Computed values

Formula & Functional & Remark & Electronic reaction energy [eV] & Reaction free energy with each gas at 1 bar (200 °C) [eV] & Reaction free energy with each gas at 1 bar (300 °C) [eV] & Reaction free energy with each gas at 1 bar (400 °C) [eV] \\
\hline
net reaction IrH(CO)$_4$ + 9/2 O$_3$ → Ir + 4 CO$_2$ + 9/2 O$_2$ + 1/2 H$_2$O (solid Ir, all other species gaseous) & r2SCAN+rVV10//rev-vdW-DF2 & this method missed its lab check, putting depositions too far uphill & -19.49 & -21.27 & -21.68 & -22.08 \\
reaction Ti(N(CH3)2)2Cl2(g) + 3 SiH2Cl2(g) → TiSi2(s) + 2 CH3NCH2(g) + SiCl2(g) + H2(g) + 6 HCl(g) & rev-vdW-DF2 & this method missed its lab check, putting depositions too far uphill & 8.67 & 4.44 & 3.67 & 2.89 \\